Computed values

orthorhombic Rb$_2$CoS$_2$ [Ibam, orthorhombic] by r2SCAN+rVV10 → mean Bader basin volume (Rb) 28.5 Å³, mean Bader basin volume (Co) 12.4 Å³, mean Bader basin volume (S) 34.2 Å³
NaTl4I5 [Immm] by r2SCAN+rVV10 → mean Bader basin volume (Na) 10.9 Å³, mean Bader basin volume (Tl) 33.4 Å³, mean Bader basin volume (I) 51.5 Å³
C13H10BF2N3 [Cc] by r2SCAN+rVV10 → mean Bader basin volume (C) 10.6 Å³, mean Bader basin volume (H) 6.0 Å³, mean Bader basin volume (B) 1.2 Å³, mean Bader basin volume (N) 12.4 Å³, mean Bader basin volume (F) 16.6 Å³
Cu13Ga2 [P-1] by DFT (r2SCAN) → mean Bader basin volume (Cu) 11.7 Å³, mean Bader basin volume (Ga) 12.7 Å³
orthorhombic SrCu$_3$Al$_2$ [Cmcm, orthorhombic] by DFT (r2SCAN) → mean Bader basin volume (Sr) 19.7 Å³, mean Bader basin volume (Cu) 22.1 Å³, mean Bader basin volume (Al) 10.7 Å³
monoclinic Ca$_2$HfTiO$_6$ [P2$_1$/c, monoclinic] by DFT (r2SCAN) → mean Bader basin volume (Ca) 11.5 Å³, mean Bader basin volume (Hf) 9.7 Å³, mean Bader basin volume (Ti) 6.8 Å³, mean Bader basin volume (O) 13.3 Å³
monoclinic MoAl$_4$ [Cm, monoclinic] by DFT (r2SCAN) → mean Bader basin volume (Mo) 30.6 Å³, mean Bader basin volume (Al) 12.1 Å³
Rb2TlTcI8 [P2/m] by r2SCAN+rVV10 → mean Bader basin volume (Rb) 30.1 Å³, mean Bader basin volume (Tl) 26.8 Å³, mean Bader basin volume (Tc) 16.1 Å³, mean Bader basin volume (I) 47.9 Å³
tetragonal YMnSi [P4/nmm, tetragonal] by DFT (r2SCAN) → mean Bader basin volume (Y) 17.1 Å³, mean Bader basin volume (Mn) 14.1 Å³, mean Bader basin volume (Si) 26.7 Å³
orthorhombic Y$_2$PtCu$_3$ [Pmm2, orthorhombic] by DFT (r2SCAN) → mean Bader basin volume (Y) 15.3 Å³, mean Bader basin volume (Pt) 26.1 Å³, mean Bader basin volume (Cu) 18.6 Å³
triclinic C$_{10}$H$_{10}$BrClN$_2$OS [P$\bar{1}$, triclinic] by r2SCAN+rVV10 → mean Bader basin volume (Cl) 31.8 Å³
Ti6C2N [P42/mnm] by DFT (r2SCAN) → mean Bader basin volume (Ti) 12.2 Å³, mean Bader basin volume (C) 15.0 Å³, mean Bader basin volume (N) 12.3 Å³